Calculated properties

compound  case  functional  remark  result
S-for-Si substitution at the coincidence interface of TiN(001) on tetragonal MoSi2(110)  substituting for Si 1.4 Å from the interface plane, one solute atom per 1.06 nm², matched at 6:12 surface cells, rotated by 1.7°, TiN strained by 2.7% and -3.8%  r²SCAN  not checked against measurements; an idealized interface, with no sites tried inside the TiN  segregation energy from a substitutional site in bulk MoSi2 (negative if bound) -1.58 eV
Ta-for-Si substitution at the (211) twin boundary in C11b MoSi2  one solute atom per 0.85 nm²  GGA-PBEsol  not checked against measurements  segregation energy from a substitutional site in bulk MoSi2 (negative if bound) (most stable site) -2.66 eV